Calculated properties

Compound	Case	Method	Remark	Result
baddeleyite (zirconium oxide)	Sc_Zr–Hᵢ center, in its lowest form at each charge	DD-r²SCAN	the pair may not be bound; not checked against measurements	transition level (0/-2) above Ev 4.70 eV; pressure dependence of the (0/-2) level above EV, d(ET − EV)/dP 22 meV/GPa; pressure derivative of the (0/-2) level depth below the conduction-band minimum -20 meV/GPa
wurtzite aluminum nitride	Zn_Al–Vac_N center, net spin 1 μB at charge +1 and 0 μB at charge 0	DD-r²SCAN	-	donor level (+1/0) above Ev 2.05 eV; donor level (+1/0) below Ec 4.59 eV